Calculated properties

Compound	Symmetry	Method	Result
C4H6N2Se3	P21/c	HSE06+D3	density ρ 2.543 g/cm3; average nearest-neighbor distance ⟨d_NN⟩ 1.300 angstrom; length of lattice vector a 9.775 angstrom; b-axis lattice constant 22.68 angstrom; length of lattice vector c 7.743 angstrom; conventional unit cell angle β 103.9 °
TaVS2Se2	R3m	rev-vdW-DF2	density ρ 6.462 g/cm3; average nearest-neighbor distance ⟨d_NN⟩ 2.460 angstrom; length of lattice vector a 3.321 angstrom; length of lattice vector c 36.63 angstrom; average V-site bond length (6 nearest neighbors) 2.443 angstrom